gaseous AsO (name: arsenic monoxide) was studied in ωB97X-D3(BJ), where its zero-point energy EZP equals 0.066 eV and its harmonic wave number ν̃_harm equals 1060 cm^-1.
A P_Si center in quartz (SiO₂) (P3₂21) (most stable geometry for each charge state) was studied in r2SCAN meta-GGA (remark: not checked against measurements), where its charge-state +1 relaxation volume, Fermi level pinned to the valence band edge equals -10.9 Å3, its V_rel (q = +1, EF = CBM) equals 4.0 Å3, its biaxial strain coefficient of the formation energy ((001) plane, tensile strain positive) in charge state +1, Fermi energy at the valence-band maximum equals 52 meV/%, its minimum ∂E_form/∂ε over orientations, uniaxial tension along [100] with lateral relaxation, charge state +1, Fermi level at Ev equals 9 meV/% and its max ∂E_form/∂ε for [100] uniaxial stress, tension positive, maximum taken over orientations, charge state q = +1, εF = VBM equals 28 meV/%.